Calculated properties

crystal & space group & system & theory & κ$_l$,avg (T = 300 K, grain size 20 nm, BTE/r2SCAN, mass of one species altered) [W/mK] \\
\hline
LuAlB$_2$O$_6$ & No. 148 & temperature: 300, grain: 20, mass of: Lu, mass: 45.0 & Boltzmann equation in r2SCAN, with Lu's mass set to 45 & 6.85 \\